LAK on r2SCAN geometries predicts that SnO2 (P42/mnm) with V on 4.17% of the Sn sites (1.1×10²¹ cm⁻³) (periodic array of neutral dopants, at the undoped r2SCAN lattice, no spin-orbit coupling) (remark: not checked against measurements) has a centroid of the third-lowest spin-majority V d resonance in the CB relative to E_VBM of 5.06 eV, a bottom of the third-lowest majority-spin V d level in the conduction band (above the valence band edge) of 4.86 eV, a top of the third-lowest majority-spin V d level in the conduction band (above the valence band edge) of 5.44 eV, a filling of the third-lowest majority-spin V d level in the conduction band of 0.0 % and a share on V of the third-lowest majority-spin V d level in the conduction band of 53 %.